Calculated properties

PdNiSi<sub>2</sub> in #31 was studied in r2SCAN, where its V/N equals 13.4 A^3/atom.

an ordered Ga<sub>0.2</sub>Al<sub>0.8</sub>As(100) slab in #82 (9.0 Å thin film) was studied in PBEsol, where its conduction band minimum below the vacuum level equals 4.39 eV.

Within PBE, a cubic gallium nitride(110) slab (9.5 Å thin film) is found to have a calculated min. direct gap of 1.765 eV. When bulk GaN (zincblende, F-43m) is measured, the band gap is 3.24 eV (300 K, direct).

Within PBEsol, ScGaO<sub>3</sub> in #161 is found to have a ρ<sub>calc</sub> of 5.087 g cm⁻³, a mean nearest-neighbour (NN) spacing of 1.960 angstrom, an a-axis lattice constant of 5.172 angstrom, a unit cell dimension c of 13.75 angstrom, a mean bond length at the Sc site for 6-fold coordination of 2.114 angstrom and a mean bond length at the Ga site for 6-fold coordination of 2.022 angstrom.

Within rev-vdW-DF2, a 2D sheet of lead iodide in #64 (2-layer slab) is found to have a VBM depth below vacuum of 6.38 eV.

A 2D sheet of Sb<sub>2</sub>SeTe<sub>2</sub> in #160 (1 ML) was studied in PET-OMAD-S+D3(BJ) (machine-learned potential), where its cleavage energy E<sub>cl</sub> equals 0.80 J/m^2.

Within r2SCAN, a neutral Se vacancy (site 5 of 5) in Cd<sub>6</sub>SSe<sub>5</sub> in #8 (relative to the pure elements, supercell of 24 atoms) is found to have a formation energy E<sub>f</sub> of 2.99 eV.

a zinc silicon nitride(11-20) slab in #166 (4.2 Å thin film) was studied in SevenNet-0+D3(BJ) (machine-learned potential), where its surface energy per unit area equals 2.63 J/m^2.